Computed values

| formula | system | method | remark | result |
|---|---|---|---|---|
| amorphous SiO2 with a monoclinic HfO2(001) overlayer | Y on Hf's site (charge +1; 1.0 Å into the monoclinic HfO2 from the interface; nearest its centre are Y at 0.0 Å, O at 2.1 Å and O at 2.2 Å) in a stack | PBEsol on HSE06 geometries | atoms' shifts narrowly missed their lab check; one small model of the interface | defect-induced initial-state Hf 4f binding-energy shift for one atom 3.6 Å from the defect center (3rd highest value among 3 site types at that distance) 0.19 eV; defect-induced Hf 4f XPS binding energy shift in the initial-state approximation for an atom located 3.6 Å from the center of the defect, ranked 2nd of the 3 types there in descending order of value 0.31 eV; change in Hf 4f binding energy on introducing the defect (initial-state model, single-atom value, highest among 3 kinds of site 3.6 Å from the defect centre) 0.91 eV; defect-induced initial-state Hf 4f core-level shift for one atom 3.7 Å from the defect center 0.13 eV |
| amorphous HfO2/amorphous Al2O3 heterostructure | O vacancy (charge +2; 5.1 Å into the amorphous HfO2 from the interface; nearest its centre are Hf at 2.4 Å, O at 2.4 Å and O at 2.5 Å) in a stack | PBEsol on HSE06 geometries | atoms' shifts narrowly missed their lab check; one small model of the interface; includes a wider rearrangement of the stack | defect-induced initial-state Hf 4f core-level shift for one atom 2.4 Å from the defect center 0.44 eV; defect-induced initial-state O 1s core-level shift for one atom 2.4 Å from the defect center 0.46 eV; defect-induced initial-state O 1s core-level shift for one atom 2.5 Å from the defect center 0.40 eV; defect-induced initial-state O 1s core-level shift for one atom 2.6 Å from the defect center 0.46 eV; defect-induced initial-state O 1s core-level shift for one atom 2.7 Å from the defect center 0.42 eV; initial-state ΔBE(Hf 4f) due to the defect (single atom, lower ΔBE of 2 site types 2.7 Å from defect center) 0.08 eV |
| a-HfO2 on monolayer WSe2 | O vacancy with added F (charge +1; 0.5 Å into the amorphous HfO2 from the interface; nearest its centre are F at 0.0 Å, Hf at 1.9 Å and O at 2.6 Å) in a stack | PBEsol on HSE06+D3(BJ) geometries | atoms' shifts narrowly missed their lab check; one small model of the interface; includes a wider rearrangement of the stack; atoms move off their sites | defect-induced initial-state Hf 4f core-level shift for one atom 1.9 Å from the defect center -0.28 eV; defect-induced initial-state O 1s core-level shift for one atom 2.6 Å from the defect center 0.42 eV; defect-induced initial-state Se 3d core-level shift for one atom 2.7 Å from the defect center -0.18 eV; average initial-state O 1s BE shift due to the defect for 2 atoms 2.9 Å from its center 0.05 eV; defect-induced initial-state Se 3d core-level shift for one atom 2.9 Å from the defect center -0.12 eV; defect-induced initial-state Se 3d core-level shift for one atom 3.2 Å from the defect center -0.25 eV |